Simulation summary

Within r²SCAN+U, Zn3MoO4 (space group P-4m2) is found to have a density of 5.93 g cm⁻³ and an energy above the convex hull of competing phases of 77 meV per atom.
CaLaNb2O3N3 (space group Pm) was studied in HSE06 hybrid DFT, where its calculated smallest direct band-gap energy E_g,dir equals 2.75 eV and its density equals 5.79 g cm⁻³.